Calculated properties

At the TPSS level, the alpha-quartz silica(0001) surface (d_slab = 5.5 Å) shows an EA of 4.5 eV. Measurements on SiO2 (amorphous) find an electron affinity of 0.9 eV (298 K).

At the PBE level, the CdSnTe4Tl2(100) surface (I-42m) (d_slab = 8.7 Å) shows an EA of 4.3 eV.

At the PBE level, the B2InN4Y(010) surface (Cm) (d_slab = 7.2 Å) shows an EA of 3.1 eV.

According to PBE, a (111)-oriented film of calcium fluoride (thickness ~13 Å, H replacing the outermost F atoms) has an EA of 1.4 eV.

According to HSE06, the CuInNa2P2(001) surface (P-4m2) (d_slab = 14.2 Å) has an EA of 1.8 eV.

According to LDA, the CdHg2SeTe2(11-20) surface (P3m1) (d_slab = 9.2 Å) has an EA of 4.4 eV.

According to HSE06@PBE, the alpha′-gallium(III) sulfide(010) surface (Cc) (d_slab = 9.8 Å) has an EA of 4.1 eV.

According to PBEsol, the ordered CdSe0.5Te0.5(11-20) surface (P3m1) (d_slab = 4.4 Å) has an EA of 3.5 eV.

According to vdW-DF-cx, a sheet of LaOI (P4/nmm) (1 layer) has an EA of 3.2 eV.

According to PBE+D3, a freestanding sheet of AsSSbTe2 (R3m) (2-layer slab) (remark: doubtful) has an EA of 3.9 eV.

At the LDA level, a freestanding sheet of antimony phosphate (P21/m) (2-layer slab) shows an EA of 2.6 eV.

At the PBE+D3(BJ) level, a sheet of BiSbTe3 (R3m) (3 layers) (remark: doubtful) shows an EA of 4.3 eV.

According to r²SCAN+rVV10, a freestanding sheet of shcherbinaite (vanadium pentoxide) (1L nanosheet) has an EA of 6.6 eV. Experiment gives V2O5 (Pmmn) an electron affinity of 6.46 eV.

At the PBEsol level, the tantalum pentoxide(010) surface (Cmmm) (d_slab = 13.0 Å) shows an EA of 4.8 eV. Measurements on Ta2O5 (phase not stated) find an electron affinity of 3.3 eV.

According to WC, the (100) surface of In2Ga3P5 (Imm2) (8.0 Å film) has an EA of 3.9 eV.

According to PBE0@PBE, the (110) surface of chalcopyrite AgGaS2 (I-42d) (8.2 Å film) has an EA of 3.8 eV.

At the PBE level, the monoclinic zirconia(001) surface (P21/c) (d_slab = 7.8 Å) shows an EA of 3.1 eV. In experiments on ZrO2 (phase not stated), the electron affinity is 2.4 eV.

At the r²SCAN+D3(BJ) level, a freestanding sheet of ordered MoS1.5Se0.5 (C2/m) (1L nanosheet) (remark: doubtful) shows an EA of 4.0 eV.

At the r2SCAN level, the (11-20) surface of delafossite LaCuO2 (R-3m) (3.8 Å film) shows an EA of 1.5 eV.

At the SCAN level, a sheet of As2Se3 (C2/m) (4 layers) shows an EA of 4.5 eV.

According to rSCAN, the (11-20) surface of NaBiS2 (R-3m) (4.1 Å film) has an EA of 2.5 eV.

According to PBEsol, the AlInO3(100) surface (C2/m) (d_slab = 18.9 Å) has an EA of 4.2 eV.

At the r2SCAN level, a freestanding sheet of BiSbSeTe2 (remark: doubtful) shows an EA of 4.7 eV.

At the PBEsol level, a (110)-oriented film of aluminum nitride (~11 Å thick) shows an EA of 3.1 eV.